1. Pt2Ni3 [R-3m]: r2SCAN net magnetization 0.61 Bohr magnetons per atom
2. ScAl7N8 [P3m1]: HISS+SOC calculated Eg^dir 4.912 eV
3. tetragonal ordered LiIn₀.₅Ga₀.₅O₂ [I4̄, #82]: MACE-MPA-0 (machine-learned potential) G_VRH 39.32 GPa, E_Hill 101.8 GPa, elastic constant C11 105.2 GPa, elastic constant C12 64.07 GPa, elastic constant C13 72.70 GPa, elastic constant C33 119.8 GPa
4. cubic In₂AuIr [Fm3̄m, #225]: HSE06 calculated energy band gap 0.00 eV
5. orthorhombic GaRhWTi [Imm2, #44]: PBEsol DOS near EF (about ±0.4 eV) 1.208 states/eV per atom, frequency of the highest optical mode at Γ in the computed cell 235.3 cm-1
6. orthorhombic Al₄Pt₂MoTa [Pmmm, #47]: r2SCAN DOS near EF (about ±0.2 eV) 0.534 states/eV per atom
7. tetragonal Al₅PtTaTi [P4/mmm, #123]: SevenNet-l3i5 (machine-learned potential) E_form -0.39 eV atom⁻¹
8. orthorhombic ordered In₀.₅Al₀.₅P₀.₅Sb₀.₅ [Pmm2, #25], -2% biaxial strain in the (001) plane: r2SCAN V/N 26.7 Å^3/atom
9. tetragonal Al₃Ru₂Mg [P4/mmm, #123]: PBEsol bulk elastic modulus 124 GPa
10. trigonal Sr₂PI [P3̄m1, #164], on the lattice of Ba2PI: HSE06 calculated Eg^dir 2.325 eV
11. triclinic InAu₄Pd [P1̄, #2]: HSE06 DOS near EF (about ±0.4 eV) 0.265 states/eV per atom
12. Zr3Te [P4/mmm]: r2SCAN V/N 25.5 Å^3/atom
13. tetragonal ordered Ga₀.₂Al₀.₈Sb [I4̄, #82]: PBEsol aggregate shear-wave velocity VS 2.558 km s⁻¹, θD from elastic constants 275.6 K
14. rhombohedral RhO₂ [R3̄m, #166]: r2SCAN+D3(BJ) V/N 11.4 Å^3/atom
15. Y2CN2O2 [P-3m1], +6.75% shear strain between [11-20] and [1-100]: PBEsol (remark: without LO-TO splitting) highest phonon wavenumber at q = 0 (without LO–TO splitting) 2117 cm-1
16. Cu2Ga2SeTe3 [C2], -3.6% biaxial strain in the (001) plane: HSE06 calculated energy band gap 1.37 eV